First-principles data

- Li2PtSe5Te (P-1), without spin polarization: r2SCAN formation energy per atom -0.59 eV atom⁻¹
- (01-18) Al3Nb15Sn2 surface (R-3): r2SCAN surface energy 2.12 J/m^2